## free-standing Hf0.5Zr0.5O2 slab (parent phase: polar orthorhombic Pca21, orientation: (010), cation layers: 6), polar axis c, Hf and Zr in alternate planes, 2×1 cell, bare, doped with 1 La for Hf and 1 interstitial H per 53 Å² cell, dopants in the middle layers
one-shot HSE06 on r2SCAN+rVV10 orbitals and geometries results
remark: not checked against measurements; the doped film is only metastable; includes a lasting rearrangement of the host
dissolution energy of hexagonal La2O3 together with H2O (displaced host cations form monoclinic HfO2): -0.245 eV per La